Calculations on the reaction Al* + 3 F* + 3 NH3(g) → Al(NH2)3(g) + 3 HF(g) at the added Al atom (originally bonded to 5 F) on α-AlF₃(011̄2) with one extra AlF₃ formula unit (A = 1.92 nm² per surface cell) with HSE06-D3(BJ)//r²SCAN+rVV10 (remark: r2SCAN+rVV10 missed its lab check on which materials etch) yield an overall reaction energy per atom removed of 6.05 eV.